Simulation summary

Sc3AlInN5 (space group No. 8) | PBE | lattice constant a: 10.00 Å | b lattice parameter: 4.515 Å | lattice constant c: 7.034 Å
Ti2SO (space group No. 44) | PBEsol | lattice constant a: 2.984 Å | b lattice parameter: 6.096 Å | lattice constant c: 5.327 Å | calculated density: 4.928 g cm⁻³ | mean NN distance: 2.234 Å | shortest interatomic distance: 2.194 Å